First-principles data

With r2SCAN, we obtain for CaNbO3 in Pnma, No. 62 a shear modulus of 80 GPa and an E of 210 GPa.
Calculations on La3Au3Sb4 in I-43d with r²SCAN+rVV10 yield a shear modulus of 43 GPa and an E of 109 GPa.
With r²SCAN+U, we obtain for KNiO2 in P212121, No. 19 a calculated Eg (direct) of 1.86 eV.
With r2SCAN, we obtain for AlS in P2/m, No. 10 a compression modulus of 26 GPa.